When the surface reaction Al(CH3)3I* + Cu* → Al(CH3)2I* + Cu(CH3)* on the Al-terminated (001) surface of θ-CuAl2 is calculated with harmonic transition-state theory on r2SCAN+rVV10//rev-vdW-DF2 (remark: the same calculation in rev-vdW-DF2 missed its lab check on barriers; the surface itself rearranges; only an estimate, as no saddle converged), the log10 of the forward rate constant in s⁻¹ at 200 °C, per site at unit coverages is 2.9, the log10 of the forward rate constant in s⁻¹ at 300 °C, per site at unit coverages is 4.7 and the log10 of the forward rate constant in s⁻¹ at 400 °C, per site at unit coverages is 6.0. When dissociation of adsorbed Si2H6 into 2 adsorbed SiH3 on Mo(110) at an O precoverage of 10.7 nm⁻² (1.12 nm² cell) is calculated with harmonic transition-state theory on optB88-vdW//rev-vdW-DF2 (remark: the same calculation in rev-vdW-DF2 missed its lab check on clean surfaces' barriers; the layer rearranges into a higher form than its reference, and a lower one may exist; an adsorbate has partly split; an adsorbed state may be short-lived; it may split as it lands; the layer has a lower arrangement that the search missed), the decadic logarithm of the forward rate coefficient in s⁻¹ at 200 °C is 7.0, the decadic logarithm of the forward rate coefficient in s⁻¹ at 300 °C is 8.1 and the decadic logarithm of the forward rate coefficient in s⁻¹ at 400 °C is 8.8. We ran harmonic transition-state theory on r2SCAN+rVV10//rev-vdW-DF2 on the surface reaction NH(ads) → H(ads) + N(ads) on Si-terminated CoSi2(111) (remark: the same calculation in rev-vdW-DF2 missed its lab check on barriers) and found that its decadic logarithm of the forward rate coefficient in s⁻¹ at 200 °C is -5.0, its decadic logarithm of the forward rate coefficient in s⁻¹ at 300 °C is -1.8 and its decadic logarithm of the forward rate coefficient in s⁻¹ at 400 °C is 0.5. When the reaction Sc(cyclo[CCHCHCHCH])* → Sc* + cyclo[CCHCHCHCH]* on Al/Sc-terminated Al3Sc(111) precovered with 10.3 N per nm² (1.16 nm² cell) is calculated with harmonic transition-state theory on optB88-vdW//rev-vdW-DF2 (remark: the same calculation in rev-vdW-DF2 missed its lab check on clean surfaces' barriers; the surface itself rearranges; the layer rearranges into a higher form than its reference, and a lower one may exist; the barrier may be far too high, as the path may not begin at the reactant's lowest pose; the saddle has no imaginary mode on a rigid slab; may include a further rebuilding of the surface), the decadic logarithm of the forward rate coefficient in s⁻¹ at 200 °C is 0.5, the decadic logarithm of the forward rate coefficient in s⁻¹ at 300 °C is 2.7 and the decadic logarithm of the forward rate coefficient in s⁻¹ at 400 °C is 4.2. When the reaction SiHI* → SiH* + I* on Si-terminated ZrSi2(021) (axes c < a < b) is calculated with harmonic transition-state theory on optB88-vdW//rev-vdW-DF2 (remark: the same calculation in rev-vdW-DF2 missed its lab check on barriers), the decadic logarithm of the forward rate coefficient in s⁻¹ at 200 °C is 10.6, the decadic logarithm of the forward rate coefficient in s⁻¹ at 300 °C is 11.0, the decadic logarithm of the forward rate coefficient in s⁻¹ at 400 °C is 11.2 and the log10(k_rev/s⁻¹) at 300 °C, per site at unit coverages is 3.1. When RuO3(OH)* → RuO3* + OH* on Ru(10-15) is calculated with harmonic transition-state theory on rev-vdW-DF2 (remark: this method missed its lab check on barriers), the decadic logarithm of the forward rate coefficient in s⁻¹ at 200 °C is 10.5, the decadic logarithm of the forward rate coefficient in s⁻¹ at 300 °C is 11.0, the decadic logarithm of the forward rate coefficient in s⁻¹ at 400 °C is 11.3 and the log10(k_rev/s⁻¹) at 300 °C, per site at unit coverages is 4.6. When the reaction RhO(hfac)* → Rh(hfac)* + O* on Rh(211) (hfac: hexafluoroacetylacetonate) is calculated with harmonic transition-state theory on r2SCAN+rVV10//rev-vdW-DF2 (remark: the same calculation in rev-vdW-DF2 missed its lab check on barriers; the barrier may be far too high, as the path may not begin at the reactant's lowest pose; no saddle was found on the path; the slab's lower magnetic state isn't used), the decadic logarithm of the forward rate coefficient in s⁻¹ at 200 °C is 5.6, the decadic logarithm of the forward rate coefficient in s⁻¹ at 300 °C is 7.1, the decadic logarithm of the forward rate coefficient in s⁻¹ at 400 °C is 8.2 and the log10(k_rev/s⁻¹) at 300 °C, per site at unit coverages is 7.7. When SiIN(CH3)2_ads → SiN(CH3)2_ads + I_ads on silicon-terminated tetragonal WSi2(112) is calculated with harmonic transition-state theory on optB88-vdW//rev-vdW-DF2 (remark: the same calculation in rev-vdW-DF2 missed its lab check on barriers), the decadic logarithm of the forward rate coefficient in s⁻¹ at 200 °C is 11.2, the decadic logarithm of the forward rate coefficient in s⁻¹ at 300 °C is 11.4, the decadic logarithm of the forward rate coefficient in s⁻¹ at 400 °C is 11.5 and the log10(k_rev/s⁻¹) at 300 °C, per site at unit coverages is 9.3.